First-principles data

r2SCAN meta-GGA run on AuNi₄Ta (F4̄3m, No. 216) finished: volume-normalised absorption cross-section of a small spherical particle in water over 400–700 nm = 13 μm²/μm³, volume-normalised absorption cross-section of a small spherical particle in water over 700–1350 nm = 3.4 μm²/μm³
r2SCAN meta-GGA run on AcC₂ (I4/mmm, No. 139) finished: volume-normalised absorption cross-section of a small spherical particle in water over 400–700 nm = 66 μm²/μm³, volume-normalised absorption cross-section of a small spherical particle in water over 700–1350 nm = 5.0 μm²/μm³
r2SCAN meta-GGA run on UFe3B2 (P6/mmm) finished: volume-normalised absorption cross-section of a small spherical particle in water over 400–700 nm = 12 μm²/μm³, volume-normalised absorption cross-section of a small spherical particle in water over 700–1350 nm = 4.0 μm²/μm³
r2SCAN meta-GGA run on La2AgAuGe2 (P3m1) finished: volume-normalised absorption cross-section of a small spherical particle in water over 400–700 nm = 16 μm²/μm³, volume-normalised absorption cross-section of a small spherical particle in water over 700–1350 nm = 2.6 μm²/μm³
r2SCAN meta-GGA run on Sr2Pt4Al3Si (P-4m2) finished: volume-normalised absorption cross-section of a small spherical particle in water over 400–700 nm = 27 μm²/μm³, volume-normalised absorption cross-section of a small spherical particle in water over 700–1350 nm = 5.1 μm²/μm³
r2SCAN meta-GGA run on ZnPt₃La₂Ge₄ (P4̄m2, No. 115) finished: volume-normalised absorption cross-section of a small spherical particle in water over 400–700 nm = 17 μm²/μm³, volume-normalised absorption cross-section of a small spherical particle in water over 700–1350 nm = 7.6 μm²/μm³
r2SCAN meta-GGA run on Ir₂TaZr (Pmma, No. 51) finished: volume-normalised absorption cross-section of a small spherical particle in water over 400–700 nm = 11 μm²/μm³, volume-normalised absorption cross-section of a small spherical particle in water over 700–1350 nm = 5.1 μm²/μm³
r2SCAN meta-GGA run on Ca3Au4Zn2Sn2 (P-3m1) finished: volume-normalised absorption cross-section of a small spherical particle in water over 400–700 nm = 22 μm²/μm³, volume-normalised absorption cross-section of a small spherical particle in water over 700–1350 nm = 5.1 μm²/μm³